Calculated properties

[r²SCAN-D4//PBE0-D3(BJ)] gas-phase reaction AuCl(C2H4) → AuCl + C2H4 (remark: this method missed its lab check): bond dissociation enthalpy at 298 K = 219.9 kJ/mol